Calculated properties

When the (10-11) surface plane of Nb3Mn3ZnSi2 (space group P-62c) is calculated with r2SCAN, the surface energy is 2.30 J/m².

When LiMn2Pd3 (space group P2/m) is calculated with r2SCAN, the largest atomic moment is 4.12 μB, the magnetisation is 0.00 T, the size of the spin polarisation at Fermi level is 0.00 % and the lead of parallel spins over the best other order is -84 meV per magnetic atom.

We ran r2SCAN on Rh2O3 (rhodium(III) oxide) (space group Immm) and found that its density is 7.39 g/cm³, its energy above competing phases is 212 meV/atom and its cohesive energy is 4.54 eV/atom. Experimentally, Rh2O3 (rhombohedral, R-3c) has a density of 8.2 g/cm³.

When CoNi5Si3 (space group Pnma) is calculated with r2SCAN, the shear modulus is 84 GPa and the Young's modulus is 223 GPa.

When A15 Ti3Au is calculated with r2SCAN, the bulk modulus is 145 GPa.

When Y2MgO4 (space group Fd-3m) is calculated with HSE06, the theoretical least direct gap is 5.44 eV and the theoretical band gap with spin-orbit coupling is 5.42 eV.

When MnRu2 (space group Cmcm) is calculated with r2SCAN, the density is 10.63 g/cm³, the energy above competing phases is 58 meV/atom, the cohesive energy is 5.30 eV/atom and the states at Fermi level is 0.90 per eV per atom.

When Nb3SiC (space group Cmcm) is calculated with PBEsol+DMFT at 600 K with a fixed double counting, the magnetic ions' share of the states at the poorer edge of the gap by DMFT, taken as 0 if there is no gap or a wide band sets it is 0.00 %.

When W9Si (space group P4/mmm) is calculated with r2SCAN, the density is 17.99 g/cm³, the energy above competing phases is 1 meV/atom, the cohesive energy is 7.68 eV/atom and the states at Fermi level is 0.35 per eV per atom.

When the (001) surface of HfZr2Ta2Al2Si (space group Cmcm) is calculated with r2SCAN, the surface energy is 2.40 J/m².

When ScAg3GaBi3 (space group P4mm) is calculated with r2SCAN+rVV10, the formation energy is -0.16 eV per atom.

When Hf9Zr5Ge2O32 (space group P1) is calculated with HSE06, the theoretical least direct gap is 5.70 eV, the theoretical band gap with spin-orbit coupling is 5.68 eV, the density is 8.55 g/cm³ and the energy above competing phases is 28 meV/atom.